When Sr2O(SO4) in C2/m, #12 is calculated with r²SCAN, the energy offset between the first and second valence bands is 0.83 eV.
We ran r²SCAN on Rb2BaThO4 in P2/m and found that its 4p-projected electron count per Rb site in the occupied bands is 5.9, its occupied Rb 4p band centre relative to the VBM is -10.57 eV, its 5p-projected electron count per Ba site in the occupied bands is 5.9, its occupied Ba 5p band centre relative to the VBM is -10.67 eV, its 6d-projected electron count per Th site in the occupied bands is 1.5 and its occupied Th 6d band centre relative to the VBM is -1.96 eV.
When VAsTe4 in C2/m, #12 is calculated with HSE06, the theoretical band gap is 0.00 eV.
We ran r²SCAN on BiOsSe in P2_1/c, #14 and found that its bulk-to-shear modulus ratio is 1.57, its compressional wave velocity is 4.42 km/s, its transverse elastic wave velocity vt is 2.59 km/s, its average sound speed v_avg is 2.87 km/s, its ΘD is 308 K and its minimal lattice thermal conductivity (k_min) is 0.69 W m-1 K-1.
We ran r²SCAN on NaBiZn2F8 in Cmmm, #65 and found that its electric field gradient Vzz at Na is 0.62 ×10²¹ V/m², its Na-site field-gradient asymmetry parameter is 0.88, its Na NQCC (absolute value) is 1.57 MHz, its highest nuclear quadrupole resonance frequency of sodium is 0.879 MHz, its electric field gradient Vzz at Bi is 5.86 ×10²¹ V/m² and its Bi-site field-gradient asymmetry parameter is 0.78.
We ran r2SCAN+rVV10 on RbLiPm2Se4 in Cmcm, #63 and found that its atomic volume is 28.1 Å³/atom.
We ran r²SCAN on Au2AgIn in I-4m2 and found that its g(EF) is 0.28 per eV per atom.
When SrCu6As2 in P4/mmm, #123 is calculated with r²SCAN, the elastic shear modulus is 28.7 GPa, the Young's modulus E is 76.9 GPa, the Poisson's coefficient ν is 0.34, the calculated density is 7.14 g/cm^3, the bulk modulus of elasticity is 79.3 GPa and the universal anisotropy index A^U is 3.0.
When PbBOF3 in P2_1/c, #14 is calculated with r2SCAN+rVV10, the electric field gradient Vzz at Pb is -8.92 ×10²¹ V/m², the Pb-site field-gradient asymmetry parameter is 0.29, the electric field gradient Vzz at B is -0.99 ×10²¹ V/m², the B-site field-gradient asymmetry parameter is 0.75, the B NQCC (absolute value) is 0.976 MHz and the highest nuclear quadrupole resonance frequency of boron is 0.532 MHz.
We ran r2SCAN shifted to the HSE06 gap on K2PmYO4 in P2/m, #10 and found that its n(0) is 1.81, its electronic dielectric constant is 3.29, its optical constant n at 589 nm is 1.84, its birefringence in the long-wavelength limit is 0.080, its optical anisotropy Δn (589 nm) is 0.086 and its Abbe number Vd is 40.
When ZrTa2 in Fd-3m is calculated with r²SCAN, the spontaneous magnetization is 0.18 T and the spin polarisation at the Fermi level is -30 %.
We ran r²SCAN on V5Ga2Si in I4/mcm and found that its incompressibility is 145 GPa.